{"compound": "MgGa2S2Se2", "space_group": "No. 1", "method": "mBJ", "electron effective mass [electron masses]": 0.33}
{"compound": "Be3SeS2", "space_group": "No. 12", "method": "DFT-LDA", "electron effective mass [electron masses]": 0.52}
{"compound": "NpO2F2", "space_group": "R-3m", "system": "sheet, 2 layers", "method": "rVV10", "remark": "doubtful: the gap is so narrow that the bands may be inverted", "electron effective mass [electron masses]": 6.72}
{"compound": "Zn3SiGe2P6", "space_group": "No. 5", "method": "GLLB-SC", "electron effective mass [electron masses]": 0.20}